Computed values

Task: estimate the HSE06+rVV10 on r²SCAN+rVV10 geometries result for one Re atom on free-standing monolayer 1H-MoSe2 with two Se vacancies, one in each face and as close as they can be (remark: not checked against measurements; leaving the opening costs more).
Answer: permeation barrier across the sheet, referenced to the landing site 1.30 eV and through-plane migration barrier across the sheet from the deepest site 1.29 eV

Q: What does HSE06 (partly with r²SCAN force constants) + T-matrix and Boltzmann transport give for Ca on C's site in 4H-SiC in P63mc (4H polytype, hexagonal (h) C site, charge +2, Ca relaxed off the site, no free-carrier scattering, 1e20 defects/cm³) (remark: the same calculation in r2SCAN missed its lab check on dopants that give free carriers; the defect's scattering is probably a little low; may not be converged in the phonon mesh; rough, as its electronic state depends on the k-points)?
A: The 300 K lattice thermal conductivity k⊥c is 153 W m⁻¹ K⁻¹ and the lattice thermal conductivity along the c axis at 300 K is 138 W m⁻¹ K⁻¹.

Q: What does r2SCAN give for an In atom (bonded to 6 O; 2.77 Å from the defect) at interstitial H (charge -1; as a hydroxyl; nearest metals Ga at 2.3 Å, Ga at 2.4 Å, In at 2.6 Å, In at 2.8 Å and Ga at 3.0 Å) in amorphous oxide of In and Ga in the atomic ratio 2:1 (remark: such values missed their lab check, which had only other elements; a learned potential made the glass; it may ionize in a larger cell; metals trap two of the electrons, and in HSE06 such forms are almost never as stable as charge +1; includes a lasting rearrangement of the glass)?
A: The C_Q(¹¹⁵In) is -212 MHz and the EFG tensor asymmetry is 0.69.

Task: estimate the r²SCAN+rVV10 result for the band of the symmetric C-H stretch of CH3 bonded to Si (2 modes per cell) at the reacting site after the step O-H* + SiMe3(NEt2) → O-SiMe2(NEt2)* + CH4 on amorphous SiO2 with a surface OH density of 4.1 nm⁻² (1.5 nm² cell) (remark: one small patch, and a learned potential made the glass; the product may have lower forms).
Answer: average length of the stretching bonds 1.094 Å and Cartesian IFC between the bonded atoms in the bond direction 30.1 eV/Å²

Q: What does PBEsol ΔSCF on r²SCAN+rVV10 geometries give for a C atom (bonded to H, 2 C and Ru, and to Co of the surface) of intact adsorbed RuCp2 on bare Co(0001) surface (coverage 1.19 per nm²) (remark: not checked against measurements; partly dissociated, with a bond stretched by over 18%; at best metastable, as a reacted form is lower)?
A: The EB(C 1s) + Φ(adsorbate-free surface) − EB(C 1s, C bonded to H, 2 C and Ru in RuCp2 gas) is -0.78 eV.

Q: What does RPBE ΔSCF on r²SCAN+rVV10 geometries give for a Cl atom (bonded to Hf, and to Pd of the surface; one of 3 alike) of intact adsorbed HfCl4 on bare Pd(111) surface (coverage 0.95 per nm²) (remark: its lab check passed, but had no case like this)?
A: The EB(Cl 2p3/2) (EF = 0, calibrated to one experimental line) is 198.30 eV.

Q: What does DD-PBE0 on HSE06 geometries give for Ge-site As in rutile germanium dioxide in No. 136 (charge 0, spin 1/2, about D2h symmetry, nucleus: O with 2 Ge at 1.87 to 1.91 Å and 1 As at 1.93 Å, 1.93 Å from the atom with the most spin, mean of 4 alike) (remark: this charge is never the stable one)?
A: The Fermi contact hyperfine coupling a_iso of ¹⁷O is -109 MHz, the uniaxial hyperfine constant b of the oxygen-17 nucleus (A∥ = a + 2b) is -15.9 MHz, the CQ(¹⁷O) is 8.24 MHz and the net spin within the atom's Voronoi cell is 0.098 electrons.

Q: What does DD-PBE0 on HSE06 geometries give for the Al-F pair (Al_Ga–F_N) in gallium nitride (GaN) (charge +1, spin 1/2, about Cs symmetry, nucleus: Ga with 3 N at 1.89 to 1.91 Å, 3.4 Å from the atom with the most spin, mean of 2 alike) (remark: this charge is never the stable one; the isotropic part lacks core polarization)?
A: The A_iso(⁶⁹Ga) is 113 MHz and the axial hyperfine coupling constant b of ⁶⁹Ga (with A∥ = a + 2b) is 14.4 MHz.

Q: What does r2SCAN give for Zn diffusion by exchange with a vacancy in zirconium disilicide (ZrSi2) in No. 63 (on Si's site, paired with a vacancy of Si, axes c < a < b) (remark: this method missed its lab check)?
A: The extrinsic diffusion activation energy (fixed vacancy concentration) is 1.48 eV.

Q: What does ωB97M-V//ωB97X-D3(BJ) give for the gas-phase dissociative ionization e⁻ + NbCl5(PMe3) → NbCl4(PMe3) + Cl⁺ + 2 e⁻ (remark: not checked against measurements)?
A: The Eth (thermochemical, 0 K) is 15.80 eV.

Task: estimate the r²SCAN+rVV10 result for hydroxylated α-Al2O3(1-102), with 4.1 terminal OH and 4.1 bridging OH per nm², after adsorbing 6.6 HF per nm² (1.22 nm² cell) (remark: a rebuilt layer, which a real surface needn't reach; the starting surface has a lower form).
Answer: back bonds broken per computational cell 5

Task: estimate the LDA result for RP Sr4Zr3O10 ((001) film at +2% biaxial strain, space group P21/c) (remark: not checked against measurements; the Ruddlesden-Popper cell can't hold tilts that may lower it).
Answer: elastic strain energy relative to the stress-free state 151.8 meV per formula unit and in-plane stress (σxx + σyy)/2 (tensile positive) 5.1 GPa

Q: What does r²SCAN-D4//ωB97X-D3(BJ) give for gas-phase Sb(N(CH3)2)3 + NH2 -> Sb(CH3NCH2)(N(CH3)2)2 + NH3 (remark: the same calculation in ωB97M-V missed its lab check on activation energies)?
A: The 298 K activation enthalpy for the doublet channel measured from the separated-reactant asymptote is -15.2 kJ/mol.

Q: What does RPBE give for Sn substituting for Ni at the Σ3 (111)[1-10] symmetric tilt grain boundary in CsCl-type NiAl (one solute atom per 0.57 nm²) (remark: not checked against measurements; the fracture surfaces are metastable)?
A: The Rice-Wang change in work of separation per solute atom, solute at its most stable site on either fracture surface (negative if embrittling) is -2.76 eV.

Q: What does HSE06 give for La-site Ni in A-lanthanum oxide (charge 0, spin 3/2, about C3v symmetry)?
A: The total lanthanum spin population is 0.02 electrons, the total nickel spin population is 2.08 electrons and the total oxygen spin population is 0.90 electrons.

Task: estimate the CCSD(T)//ωB97X-D3(BJ) result for the gas-phase ligand exchange HfH2F2 + BH3 → HfH3F + BH2F (remark: not checked against measurements).
Answer: ΔHr(T = 298 K) 97.9 kJ/mol

Q: What does r2SCAN give for diffusion of the Si self-interstitial along the (112)[1-10] symmetric tilt grain boundary in C11b WSi2 (remark: not checked against measurements)?
A: The E_seg relative to the same defect in bulk WSi2 (negative = bound) is -4.26 eV.

Task: estimate the HSE06 result for substitutional Fe on an In site near the amorphous HfO2/amorphous In3GaZn2O8 interface (0.7 Å into the amorphous In3GaZn2O8 from interface 2, at a site bonded to 6 O) (remark: one site in one model; shallow levels aren't counted; includes a wider rearrangement of the stack).
Answer: equilibrium charge state for EF = E_VBM of a-In3GaZn2O8 2 e and stable charge q with the Fermi energy at the amorphous In3GaZn2O8 conduction-band edge 0.00 e

Q: What does DD-PBE0 on HSE06 geometries give for the Ge-S pair (Ge_Al–S_N) in aluminum nitride (AlN) (charge +1, spin 1/2, about Cs symmetry, nucleus: N with 3 Al at 1.89 to 1.91 Å and 1 Ge at 1.91 Å, 1.91 Å from the atom with the most spin) (remark: this charge is never the stable one)?
A: The isotropic ¹⁴N hfcc is 41.2 MHz, the ¹⁴N anisotropic hyperfine constant b (A∥ = a + 2b) is 4.50 MHz, the ¹⁴N NQCC is 1.74 MHz and the net spin within the atom's Voronoi cell is 0.096 electrons.

Task: estimate the HSE06 on r²SCAN geometries result for a Ga atom (bonded to 4 O at 1.81 to 1.87 Å) (the 2nd highest in coupling of 3 such) in amorphous oxide of Ga and Zn in the atomic ratio 2:1 (defect-free, quenched sample 5) (remark: such values missed their lab check; a learned potential made the glass).
Answer: gallium-71 quadrupolar coupling C_Q 15.2 MHz

Task: estimate the rev-vdW-DF2 result for HCOO* on Rh(211) at an acac precoverage of 1.7 nm⁻² (1.78 nm² cell, acac: acetylacetonate) (remark: this method missed its lab check on clean surfaces).
Answer: E_form (ref. H2O(g), CH4(g), H2(g)) 0.70 eV

Task: estimate the ωB97M-V/C-PCM//B3LYP-D4 result for the breaking of the germanium-germanium bond in GeH2(GeH3)-GeH3 (a molecular model of germanium) by the OH⁻ ion in water (1 further explicit water, etchant at 1 mol/L, direct path with no adduct) (remark: this method missed its lab check; with so few waters the barrier may be far off; ωB97M-V's barriers for Ge and SiGe are far above those from measured etch rates).
Answer: Δ‡G at 25 °C (greatest increase from the reactants or any preceding local minimum) 73.2 kJ/mol and common logarithm of the transition-state theory (TST) rate per bond per second in 1 molar etchant at 25 °C 0.0

Task: estimate the RPBE + defect scattering theory result for the O-vacancy pair (O_i–V_Al) in Al3Ni2 in No. 164 (vacancy on the 2d Al site) (remark: not checked against measurements; only metastable, as the same atoms are lower as a pair).
Answer: isotropic average of the dilute-limit defect resistivity per at.% 29.3 μΩ cm per at.%

Task: estimate the HSE06 ΔSCF on r²SCAN geometries result for the Ca-Ta pair (Ca_Zr–Ta_Zr) in monoclinic zirconia (charge -1, atom: O with 1 Ta at 1.86 Å, 1 Zr at 2.16 Å and 1 Ca at 2.26 Å, 1.9 Å from the defect) (remark: such values missed their lab check).
Answer: O 1s XPS chemical shift vs. the equivalent site in the defect-free crystal 0.08 eV and O 1s XPS chemical shift vs. the mean of all oxygen sites in the defect-free crystal -0.17 eV

Q: What does PBEsol + non-self-consistent spin-orbit coupling on rescaled r²SCAN geometries give for a free-standing (100) nanofilm (thickness 0.9 nm) of hafnium nitride (HfN) in No. 225 (4 atomic layers, 300 K, current along [001]) (remark: not checked against measurements)?
A: The G_ball/W (ΔEF = -0.2 eV) is 9.49 G₀/nm, the G_ball/W (ΔEF = -0.1 eV) is 10.3 G₀/nm, the G_ball/W (ΔEF = +0.1 eV) is 11.5 G₀/nm and the G_ball/W (ΔEF = +0.2 eV) is 12.5 G₀/nm.

Task: estimate the PBEsol result for Mn migration by the interstitial mechanism in HfSiO4 in I41/amd (path: the lowest for long-range travel along one line, charge +3) (remark: the supercell may bias an open shell's anisotropy; not checked against measurements).
Answer: ∂Em/∂ε_biax in the (001) plane, tensile strain positive -40 meV/% and slope of the hopping barrier versus tensile strain for uniaxial loading along [100] -19 meV/%

Task: estimate the ωB97M-V/SMD//B3LYP-D4 result for the aqueous cleavage of the Sn-O bond of Sn(CH3)2(OH)-OSn(OH)2CH3 (a cluster model of a tin-oxo resist) by water (3 further explicit waters, in pure water, hydrolysis) (remark: this method missed its lab check; includes the metal's uptake of water; the metal may hold too few waters; forms with a further bridge, which can be much lower, were left out).
Answer: ΔG(separated reactants → reactant complex) at 25 °C -4.5 kJ/mol and Gibbs free energy of the product complex relative to the separated reactants at 25 °C 4.1 kJ/mol

Task: estimate the r²SCAN+rVV10 result for a surface O atom (bonded to H and Zn, and to Hf of the adsorbate; accepting an H bond from O; 0.1 Å above the adsorbate-free surface's top heavy atom) beside the adsorbed product of the step O-H* + Hf(NMe2)4 → O-Hf(NMe2)3* + HNMe2 on hydroxylated wurtzite ZnO(10-10), with 3.0 terminal OH, 3.0 bridging OH and 3.0 H2O per nm² (coverage 0.75 per nm²) (remark: the product may have lower forms).
Answer: internuclear distance of the oxygen-hydrogen bond 0.97 Å, internuclear distance of the oxygen-zinc bond 1.97 Å, surface–adsorbate O–Hf bond length 2.18 Å and H-bond distance as acceptor, measured to the H on the donor O 2.02 Å

Task: estimate the HSE06 on r²SCAN geometries result for an O atom (bonded to 4 In; to 2 In and 1 Ga without the defect; 2.61 Å from the defect) at interstitial H (charge -1; as H on metal; nearest metals Ga at 1.6 Å, In at 2.4 Å, In at 3.1 Å, In at 3.3 Å and Ga at 3.6 Å) in amorphous oxide of In and Ga in the atomic ratio 3:1 (remark: such values missed their lab check; a learned potential made the glass; usually not the lowest form at this charge; includes a lasting rearrangement of the glass).
Answer: ¹⁷O quadrupole coupling constant (C_Q) 2.38 MHz

Q: What does HSE06 give for the Sr-W pair (Sr_Hf–W_Hf) in monoclinic hafnium oxide in No. 14 (charge +1, spin 1/2, about C1 symmetry, nucleus: O with 1 O at 2.07 Å and 4 Hf at 2.21 to 2.49 Å, 2.07 Å from the atom with the most spin) (remark: this charge is never the stable one)?
A: The net p-electron spin within the atom's projector augmented-wave sphere is 0.380 electrons.

Task: estimate the HSE06 ΔSCF on r²SCAN geometries result for a Ga atom (neighbours O at 1.85, 1.85, 1.86 and 1.92 Å; nearest metal Ga at 2.81 Å; 1.89 Å from the defect) at an O vacancy (charge +2; the missing O was bonded to 3 Ga; nearest metals Ga at 1.9 Å, Ga at 2.6 Å, Ga at 2.8 Å, Ga at 3.0 Å and Ga at 3.0 Å) in amorphous oxide of Ga and Zn in the atomic ratio 5:1 (remark: not checked against measurements; a learned potential made the glass; includes a lasting rearrangement of the glass; without the cell's charged background, about 0.2 eV higher per unit of positive charge).
Answer: Ga 2p XPS binding energy shift vs. the mean over Ga atoms in the defect-free film 0.38 eV

Task: estimate the HSE06 on r²SCAN geometries result for an O atom (neighbours Zn at 2.00 Å (which has 4 O), Zn at 2.00 Å (4 O), Zn at 2.06 Å (4 O), Zn at 2.08 Å (3 O), Zn at 2.20 Å (4 O); 4.05 Å from the defect) at an O vacancy holding one H (charge 0; as H on metal; the missing O was bonded to 1 In and 3 Zn; nearest metals Zn at 1.7 Å, Zn at 2.0 Å, Zn at 2.2 Å, In at 2.7 Å and Zn at 3.2 Å) in amorphous In-Zn oxide (In:Zn = 1:5) (remark: not checked against measurements; a learned potential made the glass).
Answer: isotropic component of the ¹⁷O hyperfine tensor -44.1 MHz, smallest-magnitude ¹⁷O A-tensor principal component -27.6 MHz, intermediate-magnitude principal value of the ¹⁷O hyperfine tensor -27.8 MHz and ¹⁷O hyperfine coupling Azz (largest-magnitude principal value) -76.9 MHz